DFT results

Within PET-OMat-S+D3(BJ) (machine-learned potential), rhombohedral In2ZnGeO6 (R-3, rhombohedral) is found to have a Hill-averaged shear modulus GH of 62.21 GPa, a Hill Young's modulus EH of 162.2 GPa, an elastic modulus C11 of 272.7 GPa, an elastic modulus C12 of 135.2 GPa, an elastic modulus C13 of 62.47 GPa and an elastic modulus C33 of 206.6 GPa.
triclinic ordered Mg0.5Cd0.5Se0.5Te0.25S0.25 (P1, triclinic) was studied in SevenNet-0+D3(BJ) (machine-learned potential), where its Hill-averaged shear modulus GH equals 12.57 GPa, its Hill Young's modulus EH equals 34.64 GPa, its ω_max(Γ) of the simulation cell equals 325.1 cm⁻¹, its ν_VRH equals 0.378, its longitudinal sound speed in the polycrystalline material equals 3.795 km/s and its polycrystalline transverse sound velocity equals 1.682 km/s.
Within PET-MAD-S 1.6 (machine-learned potential), monoclinic PtPd3Ge4 (Pm, monoclinic) is found to have a Hill-averaged shear modulus GH of 50.65 GPa, a Hill Young's modulus EH of 133.6 GPa, a ν_VRH of 0.319, a longitudinal sound speed in the polycrystalline material of 4.307 km/s, a polycrystalline transverse sound velocity of 2.220 km/s and a Debye temperature from elastic constants of 292.2 K.
monoclinic Al2WTa (Pm, monoclinic) was studied in EAM (force field) (remark: doubtful: it relaxed to a cell whose proportions differ from the given one's by over 8%), where its Hill-averaged shear modulus GH equals 35.63 GPa, its Hill Young's modulus EH equals 97.62 GPa, its ν_VRH equals 0.370, its longitudinal sound speed in the polycrystalline material equals 4.202 km/s, its polycrystalline transverse sound velocity equals 1.909 km/s and its Debye temperature from elastic constants equals 245.5 K.
Experimentally, GaCuS2 (I-42d) has a Debye temperature of 356 K (T to 0 K limit). Within r2SCAN, monoclinic GaCuS2 (Cc, monoclinic) is found to have a Hill-averaged shear modulus GH of 38.48 GPa, a Hill Young's modulus EH of 100.5 GPa, a ν_VRH of 0.305, a longitudinal sound speed in the polycrystalline material of 5.582 km/s, a polycrystalline transverse sound velocity of 2.955 km/s and a Debye temperature from elastic constants of 371.1 K.
Within PET-OMat-S (machine-learned potential), VRuNiAu (Pmmm) is found to have a Hill-averaged shear modulus GH of 101.8 GPa, a Hill Young's modulus EH of 261.9 GPa, a ν_VRH of 0.286, a longitudinal sound speed in the polycrystalline material of 5.244 km/s, a polycrystalline transverse sound velocity of 2.872 km/s and a Debye temperature from elastic constants of 398.4 K.
Li5Ni (P-62m) was studied in MACE-MPA-0 (machine-learned potential), where its Hill-averaged shear modulus GH equals 8.88 GPa, its Hill Young's modulus EH equals 23.99 GPa, its elastic modulus C11 equals 34.98 GPa, its elastic modulus C12 equals 24.38 GPa, its elastic modulus C13 equals 17.15 GPa and its elastic modulus C33 equals 53.96 GPa.
Within PBEsol, trigonal ordered In0.5Ga0.5P0.5As0.5 (P3m1, trigonal) is found to have a Hill-averaged shear modulus GH of 35.90 GPa, a Hill Young's modulus EH of 91.38 GPa, an elastic modulus C11 of 118.0 GPa, an elastic modulus C12 of 45.85 GPa and an elastic modulus C13 of 33.03 GPa.
Within PET-OMat-S (machine-learned potential), trigonal Ga4In2P3Sb3 (P3m1, trigonal) is found to have a Hill-averaged shear modulus GH of 26.77 GPa, a Hill Young's modulus EH of 68.04 GPa, an elastic modulus C11 of 85.41 GPa, an elastic modulus C12 of 30.96 GPa, an elastic modulus C13 of 27.01 GPa and an elastic modulus C33 of 105.7 GPa.
Within MACE-MPA-0 (machine-learned potential), FePt4Ni4 (I4/mmm) is found to have a Hill-averaged shear modulus GH of 89.33 GPa, a Hill Young's modulus EH of 236.8 GPa, an elastic modulus C11 of 346.0 GPa, an elastic modulus C12 of 141.0 GPa, an elastic modulus C13 of 187.5 GPa and an elastic modulus C33 of 310.3 GPa.
Within PET-OMAD-S (machine-learned potential), orthorhombic Mo4WNb (Cmm2, orthorhombic) is found to have a Hill-averaged shear modulus GH of 88.53 GPa, a Hill Young's modulus EH of 237.0 GPa, a ν_VRH of 0.339, a longitudinal sound speed in the polycrystalline material of 5.586 km/s, a polycrystalline transverse sound velocity of 2.759 km/s and a Debye temperature from elastic constants of 368.1 K.
rhombohedral Al2Ga2BP5 (R3m, rhombohedral) was studied in GFN1-xTB (tight binding), where its Hill-averaged shear modulus GH equals 38.70 GPa, its Hill Young's modulus EH equals 100.1 GPa, its elastic modulus C11 equals 130.7 GPa, its elastic modulus C12 equals 61.56 GPa, its elastic modulus C13 equals 44.35 GPa and its elastic modulus C33 equals 165.2 GPa.
Within PBEsol, tetragonal AgScSr2F8 (I4/mmm, tetragonal) is found to have a Hill-averaged shear modulus GH of 26.75 GPa, a Hill Young's modulus EH of 72.46 GPa, an elastic modulus C11 of 124.7 GPa, an elastic modulus C12 of 65.32 GPa and an elastic modulus C13 of 53.49 GPa.
trigonal Ca2SrP2 (P-3m1, trigonal) was studied in SevenNet-l3i5 (machine-learned potential), where its Hill-averaged shear modulus GH equals 21.52 GPa, its Hill Young's modulus EH equals 54.50 GPa, its elastic modulus C11 equals 72.34 GPa, its elastic modulus C12 equals 34.18 GPa, its elastic modulus C13 equals 25.41 GPa and its elastic modulus C33 equals 46.95 GPa.
Within PET-OMat-S (machine-learned potential), ZnCd3Se2Te2 (Cmm2) is found to have a Hill-averaged shear modulus GH of 16.22 GPa, a Hill Young's modulus EH of 42.93 GPa, a ν_VRH of 0.324, a longitudinal sound speed in the polycrystalline material of 3.392 km/s, a polycrystalline transverse sound velocity of 1.732 km/s and a Debye temperature from elastic constants of 183.3 K.
Within MACE-MPA-0 (machine-learned potential), CoTlSi (P21/m) is found to have a Hill-averaged shear modulus GH of 19.93 GPa, a Hill Young's modulus EH of 53.59 GPa, a ν_VRH of 0.345, a longitudinal sound speed in the polycrystalline material of 3.009 km/s, a polycrystalline transverse sound velocity of 1.464 km/s and a Debye temperature from elastic constants of 189.2 K.
orthorhombic ordered Hf0.25Zr0.25Ti0.5N (Pmm2, orthorhombic) was studied in SevenNet-l3i5 (machine-learned potential), where its Hill-averaged shear modulus GH equals 131.8 GPa, its Hill Young's modulus EH equals 341.2 GPa, its ν_VRH equals 0.294, its longitudinal sound speed in the polycrystalline material equals 7.446 km/s, its polycrystalline transverse sound velocity equals 4.022 km/s and its Debye temperature from elastic constants equals 605.9 K.
Within PET-OMAD-S+D3(BJ) (machine-learned potential), Ga5PAs4 (R3m) is found to have a Hill-averaged shear modulus GH of 39.03 GPa, a Hill Young's modulus EH of 99.41 GPa, an elastic modulus C11 of 134.3 GPa, an elastic modulus C12 of 47.39 GPa, an elastic modulus C13 of 37.99 GPa and an elastic modulus C33 of 142.7 GPa.
Within PBEsol, Cs3SO4F (P-43m) is found to have a Hill-averaged shear modulus GH of 11.67 GPa, a Hill Young's modulus EH of 30.50 GPa, an elastic modulus C11 of 41.51 GPa, an elastic modulus C12 of 18.69 GPa and an elastic modulus C44 of 11.85 GPa.
tetragonal ordered In0.25Ga0.25Al0.5Sb (P-4m2, tetragonal) was studied in PET-OMAD-S (machine-learned potential), where its Hill-averaged shear modulus GH equals 25.07 GPa, its Hill Young's modulus EH equals 63.93 GPa, its elastic modulus C11 equals 87.26 GPa, its elastic modulus C12 equals 19.55 GPa, its elastic modulus C13 equals 36.10 GPa and its elastic modulus C33 equals 68.27 GPa.
Within PET-MAD-S 1.6 (machine-learned potential), BeZnS2 (Pmn21) is found to have a Hill-averaged shear modulus GH of 48.24 GPa, a Hill Young's modulus EH of 121.1 GPa, an energy relative to the I-42d phase of 15.13 meV per atom, a ν_VRH of 0.255, a longitudinal sound speed in the polycrystalline material of 6.558 km/s and a polycrystalline transverse sound velocity of 3.761 km/s.
tetragonal InZnTiHf (P4mm, tetragonal) was studied in PET-OMat-S (machine-learned potential), where its Hill-averaged shear modulus GH equals 42.31 GPa, its Hill Young's modulus EH equals 111.0 GPa, its elastic modulus C11 equals 135.5 GPa, its elastic modulus C12 equals 78.10 GPa, its elastic modulus C13 equals 82.05 GPa and its elastic modulus C33 equals 127.2 GPa.
Within EAM (force field), tetragonal TiZr2Mg (P4/mmm, tetragonal) is found to have a Hill-averaged shear modulus GH of 32.83 GPa, a Hill Young's modulus EH of 88.93 GPa, an elastic modulus C11 of 167.6 GPa, an elastic modulus C12 of 54.19 GPa, an elastic modulus C13 of 87.32 GPa and an elastic modulus C33 of 124.6 GPa.
Within PBEsol, monoclinic NbAlO4 (P2/c, monoclinic) is found to have a Hill-averaged shear modulus GH of 90.67 GPa, a Hill Young's modulus EH of 237.7 GPa, a ν_VRH of 0.311, a longitudinal sound speed in the polycrystalline material of 8.064 km/s and a polycrystalline transverse sound velocity of 4.225 km/s.